Simulation summary

According to r2SCAN meta-GGA, Ag has a Fermi-surface average of vF of 14.67 10⁵ m/s, a G_Hill of 28.72 GPa, a Young's modulus (Voigt–Reuss–Hill average) of 78.86 GPa, an elastic stiffness constant C11 of 123.5 GPa, an elastic stiffness constant C12 of 93.24 GPa and an elastic stiffness constant C44 of 44.06 GPa. In the lab, Ag (Fm-3m) shows a shear modulus of 27 GPa, a Young's modulus of 79 GPa (fcc), a C11 of 123 GPa, a C12 of 93.4 GPa (fcc, 298 K) and a C44 of 45.5 GPa (single crystal, 298 K).
According to PW91, alpha-MgH2 (P42/mnm) (at 16 GPa) has a calculated band gap of 3.8 eV.
At the PW91 level, rock-salt MgSe (Fm-3m) shows a calculated band gap of 1.8 eV. Measurements on MgSe (zinc blende, F-43m) find a band gap of 4.05 eV (300 K).
According to PET-OMat-S (machine-learned potential), CoFeMnSn (F-43m) (ε_[110] = -2.25%, uniaxial) has a ΔE vs. the undeformed cell of 4.028 meV/atom and a tension-positive uniaxial stress of -4.276 GPa.
According to DFT (PBEsol), ordered CdSe0.5Te0.5 (P3m1) ((0001) plane strained biaxially by +0.8%) has a cell length a of 4.469 Å, a c-axis length of 7.208 Å, a theoretical density of 5.747 g cm⁻³, an average nearest-neighbor distance ⟨dNN⟩ of 2.682 Å, a min. Te–1NN distance of 2.772 Å and a distance from Te to its farthest first-shell neighbor of 2.809 Å.
According to DFT-LDA, ordered ZnS0.6Se0.4 (R3m) (ε_[1-100] = +1.2%, uniaxial) has a directional harmonic mean hole mass ⟨1/mh*⟩⁻¹ of 0.338 mₑ, a ΔE vs. the undeformed cell of 0.758 meV/atom and a tension-positive uniaxial stress of 1.122 GPa.
At the DFT (PBE) level, CaNbO6Sc2 (R32) (at 6 gigapascals) shows a cell volume per atom of 12 Å³/atom.
At the HSE06@PBE level, AsS3Tl3 (R3m) ((11-20) plane strained biaxially by +1%) shows a calculated band gap of 1.4 eV.